compound  space group  case  theory  remark  enthalpy of formation [eV/atom]
SrAg4CdO4  C2  -  DFT-PBE  -  -0.77
Mg6SnAs  Amm2  -  rSCAN  doubtful: it includes the strain energy of another functional's geometry  -0.13
InBPSb  #25  -  SevenNet-l3i5 (machine-learned potential)  -  0.04
Al2PAs  R3m  -  DFT-r2SCAN  -  -0.68
HgSbSe2  R-3m  -  PET-OMat-S (machine-learned potential)  -  -0.15
Cu3In4  I4/mmm  -  DFT-PBEsol  -  0.05
SnGeSeTe  #25  -  revPBE  doubtful: it includes the strain energy of another functional's geometry  -0.17
CdCuO$_{2}$  #129  -  rev-vdW-DF2  -  -0.63
WS$_{3}$  #221  -  PBE+D3(BJ)  -  -0.07
K$_{2}$WOF$_{4}$  #63  -  SCAN  doubtful: it includes the strain energy of another functional's geometry  -2.49
CoPtSn$_{4}$  #123  -  DFT-PBEsol  -  -0.31
TiSnSe$_{2}$Te$_{2}$  -  freestanding sheet  MACE-MPA-0 (machine-learned potential)  -  -0.56
ZrGe3O8  Pmmm  -  DFT-PBEsol  -  -2.13
Pd$_{4}$Co$_{2}$Si$_{3}$  #38  -  DFT (LDA)  doubtful: it includes the strain energy of another functional's geometry  -0.62
BaSrW$_{2}$O$_{8}$  #82  -  DFT-PBEsol  -  -2.68
PbPd$_{3}$S$_{4}$  #47  -  DFT-r2SCAN  doubtful: it includes the strain energy of another functional's geometry  -0.35
ScAlO$_{3}$  #161  -  MACE-MPA-0+D3(BJ) (machine-learned potential)  -  -3.48
ScYAl$_{2}$O$_{6}$  #146  -  DFT-PBE  doubtful: it includes the strain energy of another functional's geometry  -3.21
ordered AlP$_{0.6}$Sb$_{0.4}$  #160  -  DFT-PBE  -  -0.37
Mg$_{2}$Co$_{3}$Ni$_{3}$C$_{2}$  #47  -  DFT (LDA)  doubtful: it includes the strain energy of another functional's geometry  -0.17
ZrSnS$_{4}$  -  freestanding sheet  DFT-PBEsol  -  -0.95
Cu$_{2}$SnO$_{4}$  #227  -  MACE-MPA-0 (machine-learned potential)  -  -0.98
Cs$_{4}$RhAgC$_{4}$  #164  -  DFT-PBE  -  0.11
AgNiF$_{4}$  #14  -  PBE+U  -  -1.87